compound	symmetry	system	functional	remark	result
TaWS3Se	Cm, no. 8	-	HSEsol	-	electronic density of states near the Fermi level (within about 0.2 eV) 0.334 states/eV per atom
Co2NiCu	P3m1	(11-20) surface, 7.4 Å film	DFT (r2SCAN)	-	electronic density of states near the Fermi level (within about 0.2 eV) 0.756 states/eV per atom; maximum local spin moment 2.119 Bohr magnetons
YNiGe2	Cmcm	(100) surface, 10.1 Å film	hybrid DFT (HSE06)	-	electronic density of states near the Fermi level (within about 0.2 eV) 0.427 states/eV per atom
TaNbC	P3m1, no. 156	-	DFT (PBEsol)	-	electronic density of states near the Fermi level (within about 0.2 eV) 0.304 states/eV per atom
Pt2NiCu3	-	(001) film, about 11 Å thick (on the ordered crystal's own axes), with Co for the outermost Cu	DFT (r2SCAN)	doubtful	electronic density of states near the Fermi level (within about 0.2 eV) 0.831 states/eV per atom; spin polarization near the Fermi level -49.25 %
Ni2Sn3	-	(0001) thin film, thickness ≈ 12 Å, Al substituted for the outermost Sn	DFT (r2SCAN)	doubtful	electronic density of states near the Fermi level (within about 0.2 eV) 0.444 states/eV per atom
V2Mo3Cr4	P-3m1	(10-10) surface, 14.5 Å film	r2SCAN+rVV10	-	electronic density of states near the Fermi level (within about 0.2 eV) 0.636 states/eV per atom
V5Pd7(110) surface	C2/m, no. 12	thickness t = 10.3 Å	optB88-vdW	-	electronic density of states near the Fermi level (within about 0.2 eV) 1.045 states/eV per atom
CrRh4(110) surface	I4/m, no. 87	thickness t = 12.6 Å	BLYP	-	electronic density of states near the Fermi level (within about 0.2 eV) 1.279 states/eV per atom; spin polarization near the Fermi level 17.88 %; maximum local spin moment 2.120 Bohr magnetons
BaYAg2	P4/mmm, no. 123	-	DFT (LDA)	-	electronic density of states near the Fermi level (within about 0.2 eV) 0.887 states/eV per atom; mean carrier speed at the Fermi energy 4.024 10⁵ m/s
RuCo2Ni3Al6(100) surface	P2/m, no. 10	thickness t = 6.0 Å	hybrid DFT (HSE06)	-	electronic density of states near the Fermi level (within about 0.2 eV) 0.205 states/eV per atom; spin polarization near the Fermi level 23.75 %; maximum local spin moment 1.728 Bohr magnetons
CoAg3Al3(11-20) surface	R3m, no. 160	thickness t = 4.3 Å	DFT (r2SCAN)	doubtful: the cells may differ in a second way, such as a distortion that only some of them made, so their differences needn't come from the stated change	electronic density of states near the Fermi level (within about 0.2 eV) 0.409 states/eV per atom; spin polarization near the Fermi level 5.53 %
Au2Cu2Sn(100) surface	P4/mbm, no. 127	thickness t = 13.8 Å	DFT (LDA)	-	electronic density of states near the Fermi level (within about 0.2 eV) 0.334 states/eV per atom
ordered Hf0.5Zr0.5NbSn(100) surface	I4mm, no. 107	thickness t = 4.0 Å	SOGGA	-	electronic density of states near the Fermi level (within about 0.2 eV) 1.368 states/eV per atom
CoPt5(10-10) surface	P-62m, no. 189	thickness t = 16.4 Å	WC	-	electronic density of states near the Fermi level (within about 0.2 eV) 1.597 states/eV per atom; spin polarization near the Fermi level -27.60 %; maximum local spin moment 2.092 Bohr magnetons
Ti2CoGa3	P63/mmc	(10-10) surface, 4.3 Å film	DFT (LDA)	-	electronic density of states near the Fermi level (within about 0.2 eV) 1.194 states/eV per atom; spin polarization near the Fermi level 6.20 %; maximum local spin moment 0.593 Bohr magnetons
LaAg2Al2(100) surface	P4/nmm, no. 129	thickness t = 13.2 Å	DFT (PBEsol)	-	electronic density of states near the Fermi level (within about 0.2 eV) 0.723 states/eV per atom
MgY2Au	-	(110) thin film, roughly 8 angstroms thick	hybrid DFT (HSE06)	-	electronic density of states near the Fermi level (within about 0.2 eV) 0.720 states/eV per atom
Sc3FeIn3Ge2	P-62m	-	DFT (r2SCAN)	-	electronic density of states near the Fermi level (within about 0.2 eV) 0.280 states/eV per atom
IrPt3	Pm-3m	-	hybrid DFT (HSE06)	-	electronic density of states near the Fermi level (within about 0.2 eV) 0.989 states/eV per atom; mean carrier speed at the Fermi energy 4.970 10⁵ m/s
dicalcium cuprate(100) surface	Immm, no. 71	thickness t = 6.5 Å	hybrid DFT (HSE06)	-	electronic density of states near the Fermi level (within about 0.2 eV) 0.218 states/eV per atom
HfZrBiSb(11-20) surface	P-3m1, no. 164	thickness t = 10.3 Å	DFT (LDA)	-	electronic density of states near the Fermi level (within about 0.2 eV) 0.671 states/eV per atom
Ti2Ge(101) surface	I4/mcm, no. 140	thickness t = 11.7 Å	DFT (PBEsol)	-	electronic density of states near the Fermi level (within about 0.2 eV) 0.798 states/eV per atom
Rh8Sn(100) surface	I4/mmm, no. 139	thickness t = 8.1 Å	r2SCAN+SOC	-	electronic density of states near the Fermi level (within about 0.2 eV) 1.650 states/eV per atom